First-principles data

Calculations on *SiCl3OCH3 → *SiCl2OCH3 + *Cl on TaSi2(10-12) (Si-terminated) with rev-vdW-DF2 yield a Si-Cl bond length in the transition state (breaking bond) of 2.19 Å, an absolute value of the transition-state imaginary frequency, frozen slab of 84 1/cm, a q_ads(TS), net Bader charge of -0.25 e and an E_ZPE(TS) − E_ZPE(IS) of -0.03 eV.

Calculations on the surface reaction Si2Cl6(ads) → SiCl2SiCl3(ads) + Cl(ads) on Ni/Si-terminated NiSi(111) with 2.6 Si adatoms per nm² (simulation cell of 1.16 nm² in the surface plane) with rev-vdW-DF2 yield a Si-Cl bond length in the transition state (breaking bond) of 2.19 Å, an absolute value of the transition-state imaginary frequency, frozen slab of 45 1/cm, a q_ads(TS), net Bader charge of -0.38 e and an E_ZPE(TS) − E_ZPE(IS) of -0.03 eV.

With rev-vdW-DF2, we obtain for SiCl2N(CH3)2* dissociation to SiClN(CH3)2* + Cl* on Si-terminated IrSi(011) (cell axes ordered b < a < c) a Si-Cl bond length in the transition state (breaking bond) of 2.52 Å, an absolute value of the transition-state imaginary frequency, frozen slab of 129 1/cm, a q_ads(TS), net Bader charge of -0.10 e and an E_ZPE(TS) − E_ZPE(IS) of -0.03 eV.

Calculations on SiCl3N(C(CH3)(NCH3))(CH3)(a) fragmentation to SiCl2N(C(CH3)(NCH3))(CH3)(a) + Cl(a) on (111)-oriented CoSi2 with a terminating layer of Si with rev-vdW-DF2 (remark: the saddle is mainly another motion than the bond's breaking) yield a Si-Cl bond length in the transition state (breaking bond) of 2.19 Å, an absolute value of the transition-state imaginary frequency, frozen slab of 30 1/cm, a q_ads(TS), net Bader charge of -0.67 e and an E_ZPE(TS) − E_ZPE(IS) of -0.04 eV.